Relaxed structures from a DFT study of these cases:
- an O vacancy with added NH near the interface of amorphous La2O3 on amorphous SiO2
- an O vacancy near the interface of amorphous La2O3 on amorphous SiO2

They can include metastable forms and reference structures, such as a clean host or a free molecule. Learned potentials proposed many of the starting structures, and made any amorphous part.

A periodic cell (HLa36NO123Si35, charge +2), relaxed in HSE06:
196
Lattice="11 0 0 0 11 0 0 0 26.0342" pbc="T T T"
Si 1.194 3.957 0.108
O 4.454 5.945 0.148
O 5.822 8.189 0.153
O 0.836 8.193 0.284
La 1.218 0.812 0.366
O 7.292 10.989 0.637
O 9.869 0.436 0.833
La 8.676 2.987 0.765
O 2.657 3.733 0.838
La 10.041 6.57 0.859
O 0.057 3.253 1.031
O 2.911 10.399 0.965
La 2.477 6.871 1.214
O 5.546 3.327 1.865
O 8.733 5.012 2.147
La 7.168 8.971 2.278
O 5.267 10.391 2.334
O 0.616 6.014 2.498
O 1.194 0.794 2.724
O 9.477 8.351 2.689
O 8.543 2.172 2.85
La 3.321 3.499 3.182
O 2.677 7.937 3.241
La 10.063 0.013 3.27
La 6.326 1.322 3.307
La 3.011 10.378 3.297
La 6.736 5.288 3.374
La 10.37 3.921 3.71
O 6.292 7.562 3.837
O 3.798 1.558 4.074
La 0.324 7.527 4.213
O 7.807 10.436 4.186
O 4.526 5.044 4.504
O 1.568 3.54 4.66
O 10.361 1.737 4.945
O 0.636 9.904 4.863
La 4.104 7.481 5.107
O 10.546 5.545 5.333
O 6.603 2.124 5.375
O 7.492 5.132 5.395
La 1.51 1.399 5.55
O 3.51 9.796 5.769
La 7.579 8.557 5.867
O 1.958 7.26 6.092
La 8.488 1.224 6.263
La 5.616 3.945 6.478
La 1.677 4.962 6.64
O 5.547 8.025 6.942
La 1.489 9.376 7.053
La 8.986 5.517 7.281
O 9.189 7.929 7.289
O 7.515 10.354 7.352
O 1.742 2.613 7.478
O 8.877 3.057 7.613
La 5.039 10.389 7.638
O 10.732 0.085 7.758
O 3.773 4.884 7.849
O 5.415 2.111 8.232
O 6.674 5.097 8.225
O 0.093 5.028 8.271
O 2.893 10.547 8.446
La 10.814 2.514 8.933
La 4.993 6.69 8.986
La 9.303 9.773 9.012
La 3.387 2.696 9.203
La 7.325 3.105 9.381
O 2.542 7.428 9.673
O 5.136 9.147 9.71
O 9.04 1.369 9.986
O 8.933 4.712 10.323
La 0.564 5.932 10.347
O 10.686 8.281 10.408
O 1.264 3.604 10.482
La 3 9.936 10.678
O 2.728 1.179 10.854
N 2.903 7.132 11.035
O 6.053 6.566 11.14
O 8.421 9.844 11.307
O 4.224 3.763 11.381
O 6.598 2.408 11.558
H 2.232 7.629 11.645
La 6.385 8.828 11.695
La 8.601 1.15 12.164
La 8.08 5.357 12.231
Si 5.394 3.137 12.337
O 4.87 10.516 12.339
La 2.001 2.619 12.431
La 10.187 8.734 12.582
O 10.594 6.202 12.69
La 4.264 5.995 12.787
O 1.563 9.598 12.855
O 0.07 1.451 12.976
O 5.94 4.412 13.165
O 1.893 4.97 13.209
O 4.596 2.05 13.286
O 8.825 3.336 13.278
O 8.133 7.666 13.353
Si 4.707 0.449 13.628
Si 0.541 5.566 13.86
O 5.647 7.649 13.858
O 9.484 10.698 13.895
O 3.258 0.176 14.296
Si 2.035 10.099 14.312
Si 10.616 0.742 14.375
O 5.997 0.273 14.614
Si 7.077 7.73 14.604
O 10.714 4.466 14.726
Si 9.447 3.435 14.753
O 0.938 6.795 14.888
O 0.84 10.917 15.077
O 2.571 8.81 15.155
O 9.981 1.977 15.267
O 3.509 6.277 15.393
O 7.242 9.11 15.447
O 7.424 6.514 15.625
O 8.268 4.025 15.724
Si 2.238 7.33 15.675
Si 6.624 10.519 15.916
O 5.635 4.738 16.202
Si 7.237 5.097 16.369
O 7.757 0.428 16.636
Si 4.213 5.374 16.608
O 3.106 4.253 16.979
O 5.421 10.294 16.971
O 2.076 7.384 17.28
O 0.922 2.856 17.742
O 4.426 6.403 17.838
Si 8.23 1.163 17.993
O 7.59 5.17 17.962
O 9.836 1.336 18.111
O 7.519 2.606 18.177
Si 2.332 3.499 18.183
Si 3.284 7.437 18.369
O 3.865 8.91 18.531
Si 5.125 9.896 18.499
O 3.332 2.342 18.687
Si 10.703 2.537 18.766
O 9.719 3.819 18.94
Si 8.103 3.943 18.889
O 6.441 9.16 19.141
O 7.785 0.349 19.3
O 4.749 0.217 19.357
O 1.897 4.52 19.371
O 2.761 6.94 19.789
Si 3.682 1.301 19.864
Si 7.529 9.964 20.035
O 0.302 2.161 20.235
O 8.961 9.267 20.33
O 2.355 0.533 20.38
O 7.561 4.059 20.415
Si 2.419 5.54 20.496
O 4.292 2.193 21.085
O 3.75 4.856 21.099
Si 1.023 1.039 21.156
O 0.268 8.26 21.199
O 10.954 10.85 21.32
Si 10.186 9.441 21.392
O 6.759 10.289 21.419
O 1.382 5.938 21.687
Si 4.299 3.585 21.897
Si 7.355 3.86 21.99
Si 1.263 7.48 22.206
O 2.799 8.065 22.22
O 5.785 3.924 22.391
O 1.554 1.634 22.581
O 7.874 2.419 22.56
O 8.063 5.053 22.813
O 9.511 9.334 22.852
Si 6.207 10.129 22.883
O 4.664 9.686 23.097
O 3.42 3.43 23.267
Si 3.793 8.348 23.432
O 6.269 0.551 23.666
O 0.757 7.726 23.723
O 7.068 9.029 23.685
Si 2.378 2.278 23.816
O 4.814 7.175 23.848
Si 7.422 1.686 23.934
Si 8.619 8.708 24
O 8.815 7.135 24.231
Si 8.164 5.641 24.306
O 8.699 0.916 24.6
O 0.845 10.304 24.686
O 1.254 2.997 24.776
O 2.947 8.646 24.802
O 3.288 1.427 24.855
Si 1.248 8.801 24.881
O 6.85 2.695 25.04
O 6.679 5.819 25.003
O 9.068 4.853 25.335
Si 5.468 6.878 25.328
O 8.967 9.352 25.451
La 4.817 3.657 25.745
O 0.997 5.504 25.855
Si 8.706 10.904 25.906
La 4.796 10.458 26.002

A periodic cell (HLa36NO123Si35, charge +1, net moment 1 μB), relaxed in HSE06:
196
Lattice="11 0 0 0 11 0 0 0 26.0342" pbc="T T T"
O 4.56 5.775 0.024
Si 1.325 3.893 0.051
La 4.882 10.44 0.081
O 5.696 8.112 0.282
O 0.953 8.178 0.34
La 1.309 0.885 0.441
O 7.398 10.809 0.618
O 9.96 0.418 0.847
La 8.681 3.002 0.77
O 2.696 3.376 0.829
O 0.082 3.266 0.874
La 10.293 6.46 0.887
O 2.986 10.488 1.078
La 2.771 6.977 1.367
O 6.071 3.273 1.559
O 8.745 4.976 2.187
La 7.241 8.993 2.482
O 5.347 10.584 2.459
O 0.866 6.105 2.574
O 9.487 8.276 2.564
La 6.437 5.299 2.808
O 1.301 1 2.942
O 8.569 2.054 2.862
O 4.072 5.701 2.955
La 10.049 0.093 3.288
La 2.692 3.825 3.281
La 6.321 1.527 3.424
O 2.675 8.264 3.359
La 3.054 10.561 3.426
O 6.347 7.493 4.026
O 4.131 2.371 4.137
La 9.6 3.919 4.183
La 0.185 7.605 4.17
O 7.914 10.286 4.356
O 7 4.07 4.593
O 0.41 9.876 4.826
O 0.986 3.695 4.852
La 3.962 7.134 4.944
O 10.106 1.677 5.054
O 10.013 5.788 5.63
La 1.237 1.584 5.733
O 3.542 4.973 5.705
O 6.22 1.344 5.808
O 3.023 10.797 5.871
La 5.3 3.494 6.135
O 1.748 7.396 6.09
La 7.274 8.552 6.071
La 8.44 0.96 6.455
La 1.36 5.168 6.723
O 5.148 8.191 6.841
La 1.339 9.516 6.996
La 4.816 10.791 7.453
O 8.662 3.044 7.581
O 7.262 10.327 7.638
O 1.419 2.812 7.73
La 8.72 5.551 7.687
O 10.458 10.909 7.654
O 8.532 7.813 7.84
O 6.243 4.963 8.058
O 4.913 2.119 8.258
O 10.836 5.235 8.572
O 2.796 10.278 8.586
O 2.86 5.557 8.962
La 4.881 6.79 8.963
La 9.152 9.699 9.141
La 10.495 2.847 9.209
La 6.969 2.935 9.242
La 3.1 3.094 9.369
O 8.849 1.348 10.016
O 4.959 8.977 9.963
O 8.542 4.481 10.124
La 0.968 6.12 10.377
O 10.829 8.373 10.436
O 1.068 3.737 10.742
La 2.96 10.137 10.784
O 2.653 1.384 10.914
O 6.043 6.513 11.188
O 8.382 9.799 11.413
O 6.454 2.322 11.522
N 2.962 7.448 11.493
O 4.154 3.818 11.573
La 6.3 8.787 11.764
La 8.031 5.319 12.108
La 8.476 1.118 12.189
H 2.515 8.03 12.227
Si 5.369 3.112 12.402
O 4.865 10.583 12.421
La 1.935 2.684 12.599
La 10.207 8.737 12.607
O 10.693 6.262 12.664
O 0.02 1.445 12.964
La 4.353 5.948 12.965
O 1.56 9.681 12.97
O 8.825 3.348 13.216
O 6.064 4.34 13.189
O 1.984 5.077 13.258
O 4.585 2.08 13.422
O 8.185 7.565 13.367
Si 4.725 0.477 13.734
Si 0.584 5.62 13.86
O 9.482 10.684 13.935
O 5.708 7.632 13.959
Si 10.586 0.761 14.379
Si 2.029 10.159 14.431
O 3.306 0.171 14.451
O 10.77 4.434 14.627
Si 7.173 7.719 14.635
O 6.067 0.309 14.653
Si 9.451 3.462 14.691
O 0.929 6.784 14.982
O 0.84 0.032 15.139
O 9.94 2.008 15.246
O 2.496 8.85 15.281
O 7.373 9.143 15.39
O 3.527 6.338 15.46
O 8.302 4.086 15.673
O 7.502 6.582 15.742
Si 2.223 7.347 15.765
Si 6.708 10.504 15.92
O 5.677 4.805 16.19
Si 7.29 5.128 16.388
Si 4.262 5.424 16.649
O 7.815 0.398 16.687
O 5.484 10.196 16.927
O 3.162 4.296 17.003
O 2.105 7.371 17.375
O 0.999 2.883 17.738
O 4.492 6.431 17.887
Si 8.312 1.138 18.031
O 7.643 5.136 17.977
O 9.92 1.325 18.1
O 7.597 2.579 18.197
Si 2.404 3.521 18.207
Si 3.34 7.444 18.438
Si 5.211 9.87 18.479
O 3.926 8.919 18.577
O 3.421 2.357 18.651
Si 10.784 2.529 18.757
O 9.795 3.806 18.931
Si 8.177 3.92 18.906
O 6.538 9.146 19.1
O 4.871 0.234 19.277
O 7.897 0.326 19.349
O 1.979 4.521 19.416
Si 3.792 1.298 19.808
O 2.85 6.933 19.858
Si 7.626 9.912 20.033
O 0.401 2.138 20.209
O 2.467 0.515 20.298
O 9.062 9.197 20.271
O 7.657 4.05 20.427
Si 2.516 5.525 20.559
O 4.421 2.171 21.021
Si 1.132 0.988 21.095
O 3.863 4.827 21.103
O 0.338 8.19 21.229
O 0.077 10.783 21.193
Si 10.276 9.399 21.346
O 6.854 10.166 21.422
O 1.505 5.923 21.768
Si 4.416 3.538 21.877
Si 7.471 3.822 22.007
Si 1.352 7.476 22.272
O 2.871 8.093 22.259
O 5.895 3.869 22.382
O 1.655 1.542 22.526
O 8.022 2.374 22.518
O 8.159 5.017 22.829
O 9.569 9.409 22.788
Si 6.318 10.089 22.906
O 4.767 9.686 23.103
O 3.52 3.333 23.213
Si 3.876 8.375 23.469
O 6.391 0.54 23.616
O 7.18 9.016 23.746
Si 2.466 2.193 23.771
O 4.895 7.191 23.849
O 0.844 7.77 23.774
Si 7.553 1.657 23.904
Si 8.761 8.707 23.965
O 9.01 7.133 24.061
Si 8.309 5.683 24.291
O 8.791 0.877 24.62
O 1.356 2.983 24.674
O 3.365 1.342 24.809
O 3.049 8.695 24.841
O 0.952 10.338 24.774
O 6.966 2.709 24.945
O 6.87 5.974 25.013
Si 1.344 8.828 24.963
O 9.198 4.893 25.332
Si 5.526 6.839 25.326
O 9.17 9.319 25.399
La 4.853 3.498 25.719
O 1.326 5.468 25.924
Si 8.825 10.835 25.911

A periodic cell (HLa36NO123Si35, charge +1, net moment 1 μB), relaxed in HSE06:
196
Lattice="11 0 0 0 11 0 0 0 26.0342" pbc="T T T"
O 4.588 5.755 0.032
Si 1.356 3.87 0.074
La 4.904 10.435 0.087
O 5.7 8.102 0.288
O 0.978 8.162 0.351
La 1.329 0.864 0.472
O 7.409 10.796 0.602
La 8.713 2.979 0.765
O 9.971 0.4 0.85
O 0.107 3.254 0.896
O 2.718 3.337 0.854
La 10.337 6.432 0.887
O 3.03 10.504 1.129
La 2.815 6.984 1.393
O 6.094 3.243 1.556
O 8.787 4.949 2.196
La 7.253 8.972 2.469
O 5.392 10.568 2.47
O 0.916 6.113 2.585
O 9.513 8.275 2.573
La 6.468 5.276 2.781
O 8.605 2.024 2.852
O 1.298 0.915 2.974
O 4.106 5.67 2.951
La 10.066 0.035 3.298
La 2.719 3.788 3.329
La 6.363 1.519 3.429
O 2.81 8.288 3.378
La 3.132 10.599 3.468
O 6.409 7.449 4.005
O 4.095 2.218 4.121
La 9.609 3.874 4.197
La 0.163 7.549 4.191
O 7.939 10.249 4.364
O 6.961 3.997 4.553
O 0.97 3.646 4.859
La 4.03 7.087 4.93
O 0.396 9.791 4.911
O 10.095 1.621 5.058
O 3.545 4.885 5.635
O 9.991 5.778 5.619
O 6.274 1.325 5.821
La 1.212 1.517 5.796
O 1.791 7.335 6.041
La 7.407 8.512 6.041
O 2.993 10.779 6.091
La 5.309 3.453 6.151
La 8.46 0.975 6.487
La 1.377 5.127 6.718
O 5.287 8.148 6.805
La 1.387 9.392 7.01
La 4.951 10.685 7.548
O 8.689 3.076 7.571
O 7.344 10.286 7.63
O 1.44 2.808 7.735
La 8.758 5.592 7.73
O 10.643 10.991 7.696
O 8.785 7.88 7.802
O 6.191 4.941 8.051
O 4.946 2.037 8.273
O 10.865 5.254 8.572
O 3.111 9.322 8.652
O 2.865 5.519 8.86
La 4.748 6.881 8.949
La 10.532 2.876 9.219
La 6.974 2.98 9.227
La 9.281 9.76 9.156
La 3.139 3.07 9.341
O 5.014 9.346 9.732
O 8.882 1.353 10.001
O 8.546 4.516 10.111
La 1.097 6.156 10.394
O 0.033 8.589 10.492
O 1.127 3.768 10.723
O 2.536 1.277 10.765
La 2.801 9.956 10.902
O 6.101 6.655 11.036
N 3.138 7.428 11.353
O 8.374 9.797 11.396
O 6.462 2.341 11.506
O 4.13 3.789 11.518
La 6.269 8.821 11.734
La 8.014 5.368 12.084
H 2.497 7.711 12.115
La 8.484 1.146 12.171
Si 5.363 3.139 12.366
O 4.76 10.551 12.433
La 1.961 2.639 12.53
O 10.711 6.296 12.631
La 10.216 8.77 12.637
La 4.247 6.022 12.893
O 0.015 1.489 12.975
O 1.522 9.723 13.046
O 6.029 4.412 13.099
O 8.802 3.382 13.193
O 1.939 5.007 13.298
O 8.162 7.597 13.341
O 4.588 2.087 13.38
Si 4.693 0.485 13.727
Si 0.558 5.633 13.853
O 5.691 7.679 13.894
O 9.481 10.722 13.933
Si 10.571 0.812 14.391
O 3.279 0.234 14.482
Si 2.005 10.215 14.497
O 6.046 0.304 14.626
Si 7.14 7.737 14.604
Si 9.4 3.505 14.68
O 10.668 4.534 14.659
O 0.93 6.837 14.936
O 0.815 0.101 15.185
O 9.906 2.058 15.238
O 3.505 6.385 15.442
O 2.469 8.912 15.353
O 7.354 9.15 15.379
O 8.222 4.08 15.654
O 7.448 6.587 15.704
Si 2.2 7.385 15.766
Si 6.688 10.513 15.904
O 5.629 4.81 16.172
Si 7.236 5.139 16.37
Si 4.221 5.446 16.623
O 7.793 0.412 16.671
O 5.468 10.206 16.915
O 3.114 4.325 16.98
O 2.075 7.366 17.379
O 0.979 2.893 17.742
O 4.468 6.439 17.871
Si 8.29 1.149 18.02
O 7.605 5.146 17.959
O 9.897 1.341 18.094
O 7.57 2.587 18.193
Si 2.385 3.54 18.195
Si 3.319 7.45 18.432
Si 5.193 9.878 18.467
O 3.417 2.382 18.629
O 3.907 8.926 18.562
Si 10.759 2.545 18.755
O 9.768 3.823 18.913
Si 8.149 3.934 18.891
O 6.52 9.154 19.093
O 4.849 0.244 19.261
O 7.879 0.329 19.335
O 1.972 4.531 19.415
Si 3.778 1.319 19.787
O 2.848 6.94 19.86
Si 7.616 9.915 20.023
O 0.368 2.158 20.214
O 2.446 0.548 20.275
O 9.056 9.204 20.261
O 7.642 4.059 20.42
Si 2.51 5.532 20.56
O 4.412 2.182 21.004
Si 1.115 1.007 21.087
O 3.852 4.833 21.115
O 0.344 8.205 21.23
O 0.068 10.795 21.18
Si 10.273 9.408 21.335
O 6.852 10.164 21.417
O 1.496 5.933 21.767
Si 4.41 3.538 21.876
Si 7.466 3.82 22.001
Si 1.353 7.485 22.274
O 2.877 8.091 22.268
O 5.891 3.866 22.379
O 1.647 1.543 22.524
O 8.02 2.369 22.508
O 8.16 5.007 22.83
O 9.571 9.414 22.779
Si 6.328 10.081 22.906
O 4.778 9.678 23.111
O 3.523 3.316 23.216
Si 3.885 8.368 23.477
O 6.408 0.529 23.62
O 7.191 9.001 23.738
Si 2.469 2.175 23.775
O 0.85 7.774 23.779
Si 7.566 1.653 23.9
O 4.901 7.18 23.856
O 9.03 7.125 24.042
Si 8.773 8.697 23.955
Si 8.327 5.678 24.288
O 8.809 0.878 24.619
O 1.372 2.964 24.694
O 3.373 1.318 24.805
O 0.97 10.331 24.799
O 6.98 2.705 24.942
O 3.062 8.691 24.851
O 6.896 5.983 25.02
Si 1.359 8.818 24.974
O 9.218 4.888 25.33
Si 5.54 6.828 25.329
O 9.186 9.31 25.388
La 4.862 3.475 25.724
O 1.364 5.445 25.944
Si 8.841 10.825 25.903

A periodic cell (HLa36NO123Si35), relaxed in HSE06:
196
Lattice="11 0 0 0 11 0 0 0 26.0342" pbc="T T T"
Si 1.343 3.881 0.058
La 4.885 10.43 0.098
O 5.684 8.1 0.261
O 0.965 8.171 0.332
La 1.319 0.874 0.465
O 7.4 10.805 0.598
O 9.963 0.408 0.838
La 8.693 3 0.775
O 2.703 3.35 0.84
O 0.09 3.256 0.864
La 10.311 6.447 0.901
O 2.995 10.478 1.095
La 2.794 6.978 1.38
O 6.097 3.272 1.549
O 8.777 4.952 2.19
O 5.361 10.562 2.449
O 9.488 8.217 2.535
La 7.25 8.975 2.472
O 0.896 6.102 2.577
La 6.467 5.301 2.814
O 1.296 0.951 2.93
O 8.591 2.044 2.851
O 4.099 5.688 2.922
La 10.059 0.067 3.294
La 2.721 3.807 3.326
La 6.344 1.512 3.424
O 2.74 8.265 3.363
La 3.085 10.574 3.464
O 6.365 7.48 4.01
O 4.114 2.263 4.107
La 9.61 3.888 4.208
La 0.175 7.561 4.189
O 7.923 10.249 4.325
O 6.99 4.08 4.584
O 0.387 9.822 4.822
O 0.986 3.646 4.863
La 3.984 7.105 4.941
O 10.108 1.639 5.05
O 3.548 4.9 5.608
O 10.013 5.772 5.612
O 6.324 1.406 5.752
La 1.231 1.532 5.782
O 2.997 10.752 5.938
O 1.774 7.342 6.058
La 7.315 8.542 6.057
La 5.318 3.462 6.156
La 8.462 0.973 6.49
La 1.394 5.125 6.737
O 5.172 8.181 6.83
La 1.33 9.443 7.007
O 8.69 3.07 7.568
O 7.302 10.294 7.606
La 4.83 10.616 7.621
O 1.428 2.777 7.741
La 8.75 5.566 7.708
O 10.512 10.93 7.653
O 8.669 7.844 7.773
O 6.233 4.947 8.056
O 4.952 2.054 8.261
O 10.864 5.228 8.561
O 2.785 10.038 8.628
O 2.873 5.477 8.848
La 4.82 6.821 9.03
La 9.201 9.702 9.133
La 10.512 2.881 9.233
La 6.974 2.954 9.234
La 3.129 3.033 9.366
O 5.168 9.171 9.782
O 8.847 1.358 9.998
O 8.572 4.487 10.11
La 1.078 6.132 10.389
O 10.857 8.381 10.44
O 1.119 3.731 10.738
La 3.011 9.99 10.829
O 2.666 1.329 10.901
O 6.12 6.553 11.082
N 3.135 7.404 11.259
O 8.423 9.814 11.405
O 6.489 2.396 11.529
O 4.155 3.827 11.539
La 6.33 8.807 11.692
H 2.503 7.739 12.006
La 8.028 5.337 12.087
La 8.482 1.127 12.172
Si 5.38 3.174 12.395
O 4.939 10.614 12.404
La 1.975 2.639 12.575
La 10.233 8.734 12.6
O 10.721 6.262 12.653
O -0.001 1.475 12.945
La 4.268 6.043 12.858
O 1.553 9.684 12.975
O 8.816 3.363 13.215
O 6.037 4.43 13.161
O 1.971 5.016 13.312
O 4.619 2.113 13.41
O 8.193 7.57 13.352
Si 4.76 0.507 13.709
Si 0.581 5.615 13.866
O 5.703 7.666 13.905
O 9.496 10.696 13.941
O 3.328 0.186 14.401
Si 10.59 0.789 14.364
Si 2.038 10.186 14.417
Si 7.155 7.726 14.597
O 6.079 0.343 14.662
Si 9.432 3.481 14.69
O 10.713 4.495 14.671
O 0.939 6.814 14.96
O 0.869 0.093 15.119
O 9.942 2.031 15.242
O 2.491 8.894 15.302
O 3.528 6.378 15.443
O 7.364 9.143 15.375
O 8.265 4.072 15.675
O 7.467 6.584 15.713
Si 2.222 7.379 15.751
Si 6.714 10.508 15.906
O 5.657 4.797 16.191
Si 7.265 5.134 16.369
Si 4.247 5.443 16.617
O 7.826 0.389 16.687
O 5.49 10.204 16.918
O 3.137 4.322 16.978
O 2.099 7.386 17.366
O 0.999 2.885 17.735
O 4.485 6.437 17.869
Si 8.314 1.145 18.022
O 7.631 5.149 17.961
O 9.921 1.332 18.104
O 7.598 2.586 18.182
Si 2.402 3.539 18.187
Si 3.338 7.452 18.422
Si 5.211 9.879 18.465
O 3.43 2.381 18.629
O 3.928 8.925 18.567
Si 10.781 2.542 18.752
O 9.793 3.821 18.909
Si 8.173 3.933 18.884
O 6.537 9.159 19.095
O 4.864 0.245 19.26
O 7.891 0.343 19.345
O 1.978 4.532 19.403
Si 3.791 1.317 19.785
O 2.854 6.94 19.846
Si 7.626 9.926 20.024
O 0.391 2.159 20.212
O 2.459 0.542 20.27
O 9.064 9.213 20.254
O 7.664 4.053 20.411
Si 2.515 5.534 20.548
O 4.421 2.182 21.002
Si 1.131 1.005 21.086
O 3.853 4.832 21.102
O 0.336 8.202 21.217
O 0.08 10.796 21.178
Si 10.276 9.413 21.334
O 6.862 10.18 21.415
O 1.498 5.935 21.752
Si 4.417 3.541 21.869
Si 7.476 3.823 21.992
O 2.868 8.104 22.242
Si 1.349 7.488 22.262
O 5.899 3.879 22.356
O 1.663 1.543 22.518
O 8.021 2.372 22.502
O 8.169 5.012 22.816
O 9.565 9.422 22.772
Si 6.317 10.1 22.897
O 4.765 9.694 23.071
O 3.531 3.322 23.207
Si 3.877 8.386 23.451
O 6.389 0.55 23.605
O 7.179 9.024 23.733
Si 2.476 2.185 23.773
O 4.898 7.201 23.817
O 0.844 7.777 23.763
Si 7.556 1.662 23.896
Si 8.76 8.711 23.948
O 9.007 7.138 24.02
Si 8.313 5.687 24.277
O 8.794 0.875 24.604
O 1.372 2.98 24.672
O 3.375 1.329 24.803
O 3.053 8.702 24.823
O 0.957 10.338 24.772
O 6.973 2.719 24.93
O 6.871 5.983 24.985
Si 1.349 8.828 24.96
O 9.199 4.906 25.324
Si 5.518 6.833 25.297
O 9.174 9.318 25.381
La 4.856 3.487 25.741
O 1.348 5.455 25.927
Si 8.829 10.833 25.899
O 4.547 5.765 26.009

A periodic cell (HLa36NO123Si35, charge -1, net moment 1 μB), relaxed in HSE06:
196
Lattice="11 0 0 0 11 0 0 0 26.0342" pbc="T T T"
Si 1.354 3.861 0.085
La 4.864 10.44 0.098
O 5.67 8.097 0.253
O 0.976 8.161 0.347
La 1.298 0.858 0.496
O 7.382 10.785 0.565
O 9.948 0.377 0.84
La 8.695 2.994 0.795
O 0.093 3.23 0.87
O 2.703 3.3 0.864
La 10.324 6.438 0.959
O 2.989 10.493 1.104
La 2.813 6.981 1.443
O 6.129 3.245 1.535
O 8.789 4.915 2.232
La 7.192 8.932 2.43
O 5.367 10.566 2.419
O 9.43 8.165 2.53
O 0.893 6.167 2.648
O 8.604 2.003 2.836
La 6.463 5.265 2.826
O 1.262 0.899 2.94
O 4.087 5.616 2.934
La 10.037 0.005 3.314
O 2.973 8.299 3.343
La 2.697 3.739 3.382
La 6.385 1.465 3.451
La 3.115 10.604 3.494
O 6.38 7.43 3.997
O 4.125 2.187 4.093
La 9.549 3.794 4.293
La 10.983 7.471 4.303
O 7.862 10.214 4.267
O 6.954 3.997 4.561
O 0.306 9.724 4.841
O 0.948 3.547 4.901
La 3.989 7.064 4.961
O 10.025 1.551 5.085
O 3.524 4.813 5.601
O 9.996 5.672 5.639
O 6.357 1.368 5.771
La 1.143 1.433 5.899
O 1.756 7.272 6.006
La 7.351 8.578 6.007
O 2.922 10.71 5.962
La 5.302 3.4 6.16
La 8.463 0.979 6.63
La 1.383 5.063 6.737
O 5.184 8.165 6.817
La 1.258 9.335 7.027
O 9.094 7.986 7.375
O 8.701 3.147 7.528
O 10.582 0.023 7.638
O 7.303 10.221 7.65
La 4.8 10.514 7.664
O 1.416 2.775 7.776
La 8.775 5.68 7.792
O 6.225 4.968 8.058
O 4.939 2.035 8.249
O 10.864 5.252 8.571
O 2.754 9.904 8.614
O 2.865 5.462 8.843
La 4.819 6.78 9.036
La 9.262 9.622 9.123
La 6.966 2.98 9.214
La 10.495 2.908 9.252
La 3.128 3.008 9.379
O 5.122 9.134 9.769
O 8.803 1.379 9.912
O 8.585 4.429 10.109
La 1.086 6.143 10.395
O 0.042 8.559 10.407
O 1.124 3.739 10.751
La 2.919 9.917 10.83
O 2.639 1.294 10.886
O 5.971 6.485 11.147
N 3.083 7.382 11.3
O 8.457 9.893 11.391
O 6.477 2.389 11.502
O 4.14 3.802 11.543
La 6.374 8.78 11.618
La 8.01 5.399 12.023
La 8.49 1.154 12.118
H 2.445 7.69 12.054
Si 5.379 3.16 12.389
O 4.932 10.562 12.384
La 1.987 2.623 12.57
O 10.776 6.295 12.649
La 10.219 8.752 12.556
O 10.985 1.488 12.917
La 4.278 6.039 12.867
O 1.528 9.675 13.01
O 8.814 3.408 13.185
O 6.032 4.405 13.169
O 4.624 2.077 13.387
O 1.973 4.977 13.369
O 8.207 7.589 13.372
Si 4.76 0.469 13.676
Si 0.59 5.624 13.879
O 5.712 7.696 13.897
O 9.489 10.711 13.935
Si 10.576 0.812 14.342
O 3.332 0.172 14.393
Si 2.023 10.2 14.434
O 6.074 0.32 14.645
Si 7.155 7.741 14.598
Si 9.41 3.511 14.664
O 10.674 4.544 14.687
O 0.948 6.82 14.982
O 0.867 0.146 15.112
O 9.929 2.059 15.214
O 2.46 8.927 15.357
O 7.372 9.139 15.413
O 3.535 6.414 15.471
O 8.239 4.066 15.672
O 7.45 6.589 15.715
Si 2.217 7.399 15.774
Si 6.707 10.509 15.899
O 5.645 4.801 16.206
Si 7.255 5.138 16.363
Si 4.242 5.46 16.63
O 7.807 0.405 16.687
O 5.477 10.216 16.917
O 3.127 4.341 16.988
O 2.096 7.39 17.393
O 0.998 2.893 17.741
O 4.484 6.437 17.896
Si 8.306 1.154 18.017
O 7.628 5.154 17.96
O 9.915 1.342 18.093
O 7.59 2.592 18.194
Si 2.399 3.549 18.192
Si 3.337 7.456 18.441
Si 5.21 9.886 18.462
O 3.43 2.39 18.629
O 3.931 8.929 18.586
Si 10.776 2.546 18.749
O 9.79 3.827 18.91
Si 8.169 3.942 18.885
O 6.542 9.168 19.085
O 4.864 0.252 19.261
O 7.9 0.348 19.345
O 1.975 4.533 19.416
Si 3.793 1.325 19.784
O 2.853 6.944 19.865
Si 7.63 9.93 20.019
O 0.38 2.157 20.211
O 9.068 9.214 20.248
O 2.46 0.554 20.271
O 7.67 4.062 20.416
Si 2.514 5.536 20.561
O 4.427 2.188 20.999
Si 1.129 1.01 21.087
O 3.854 4.834 21.111
O 0.329 8.195 21.228
O 0.088 10.79 21.172
Si 10.276 9.413 21.334
O 6.862 10.176 21.408
O 1.493 5.931 21.763
Si 4.42 3.542 21.877
Si 7.481 3.815 21.997
O 2.858 8.104 22.246
Si 1.343 7.484 22.275
O 5.904 3.881 22.354
O 1.655 1.55 22.52
O 8.017 2.357 22.492
O 8.183 4.988 22.831
O 9.561 9.435 22.767
Si 6.316 10.093 22.892
O 4.765 9.683 23.055
O 3.533 3.316 23.208
Si 3.871 8.384 23.453
O 6.387 0.543 23.596
O 7.178 9.013 23.719
Si 2.475 2.182 23.781
O 4.881 7.189 23.818
O 0.844 7.767 23.777
Si 7.556 1.652 23.895
Si 8.759 8.703 23.937
O 9.012 7.131 23.973
Si 8.322 5.69 24.282
O 8.794 0.86 24.594
O 1.382 2.989 24.679
O 3.374 1.316 24.796
O 3.053 8.713 24.822
O 0.946 10.327 24.778
O 6.973 2.716 24.92
O 6.878 6.002 24.974
Si 1.349 8.822 24.976
O 9.201 4.926 25.346
Si 5.512 6.825 25.297
O 9.17 9.3 25.372
La 4.854 3.467 25.775
Si 8.82 10.817 25.891
O 1.365 5.436 25.988
O 4.559 5.749 26.018
